crystal  space group  case  expt.  theory  remark  result
AlLa3B  Pm-3m  -  -  MS2  -  DOS within ~0.2 eV of EF 0.987 states/eV per atom
W2Ta  Fmmm  [010] axis strained uniaxially by +1.5%  -  PBEsol  -  DOS within ~0.2 eV of EF 0.458 states/eV per atom; Fermi velocity averaged over the Fermi surface 7.550 10⁵ m/s
TaSiC2  P63mc  at a pressure of 5 GPa  -  PBEsol  -  DOS within ~0.2 eV of EF 0.336 states/eV per atom
α-ZrSi  Pnma  -  -  PBEsol  -  DOS within ~0.2 eV of EF 0.266 states/eV per atom
NiAs-type CrTe  P63/mmc  -  ordered moment = 2.45 μB (NiAs type, for Cr)  optB88-vdW  -  DOS within ~0.2 eV of EF 0.520 states/eV per atom; Fermi velocity averaged over the Fermi surface 3.692 10⁵ m/s; spin polarization near the Fermi level 50.50 %; largest local spin magnetic moment μ_spin 3.666 Bohr magnetons
NbMoS3Se  P3m1  at 0.5 GPa  -  PBE+D3(BJ)  -  DOS within ~0.2 eV of EF 0.461 states/eV per atom
ZnCo3C  Pm-3m  -  -  PBE  -  DOS within ~0.2 eV of EF 0.735 states/eV per atom; spin polarization near the Fermi level -57.57 %; polycrystalline shear modulus in the Voigt-Reuss-Hill approximation 113.7 GPa; E_Hill 291.1 GPa; C11 432.1 GPa; C12 115.8 GPa
Ag2La  P6/mmm  with the lattice vectors of LaZn2  -  r²SCAN  -  DOS within ~0.2 eV of EF 0.677 states/eV per atom; Fermi velocity averaged over the Fermi surface 4.982 10⁵ m/s
NbScH2  Pmmm  [100] axis strained uniaxially by +0.8%  -  PBE  -  DOS within ~0.2 eV of EF 0.470 states/eV per atom; E_strain 0.458 meV per atom; longitudinal stress in uniaxial tension (+) or compression (−) 1.595 GPa
V2Ti3N5  R-3m  uniaxial ε_[0001] = +3%, ε⊥ = 0  -  PBEsol  doubtful  DOS within ~0.2 eV of EF 0.521 states/eV per atom; E_strain 12.64 meV per atom
Pd3Pt2Mn5  P2/m  +3.6% (010) biaxial strain  -  PBE  -  DOS within ~0.2 eV of EF 0.470 states/eV per atom; spin polarization near the Fermi level -31.06 %; largest local spin magnetic moment μ_spin 3.968 Bohr magnetons; E_strain 26.91 meV per atom; ⟨σ∥⟩ (tension positive) 7.661 GPa
ordered Hf0.6Ti0.4N  R-3m  (0001)-plane biaxial strain: -2.4%, cell clamped out of plane  -  PBE  -  DOS within ~0.2 eV of EF 0.378 states/eV per atom; ⟨σ∥⟩ (tension positive) -16.29 GPa